Simulation summary

At the r2SCAN+rVV10 level, TcRb₂Br₅Cl (space group No. 107) shows a Neel temperature of 11 K, a magnetic transition temperature from mean-field theory (MFT) of 27 K, a T_CW of -70 K, a magnon band width of 8.4 meV and a maximum spin wave speed c_max of 6.6 km s⁻¹.
At the r2SCAN+U+rVV10 shifted to the HSE06 gap level, FeCu₂I₄ (space group No. 121) shows an ordinary refractive index at 589 nm of 2.34 and a n (E ∥ c, λ = 589 nm) of 2.39.
According to DFT-r2SCAN, Ga₃Ag (space group No. 25) has a principal EFG component V_zz at the Ag site of 2.60 ×10²¹ V/m² and a η_Q(Ag) of 0.77.
At the r2SCAN+rVV10 shifted to the HSE06 gap level, C₁₀H₁₄O₅ (space group No. 2) shows a lowest photon energy with direct absorption coefficient α_dir ≥ 1 μm⁻¹ of 4.53 eV, a calculated energy difference ΔE (absorption onset minus band gap) of 0.00 eV, a lowest photon energy with direct absorption coefficient α_dir ≥ 10 μm⁻¹ of 4.54 eV, an optical absorption coefficient for vertical transitions at a wavelength of 589 nm of 0.00 per μm and a theoretical maximum power conversion efficiency of a 0.5 μm thick solar cell from direct absorption of 0.0 %.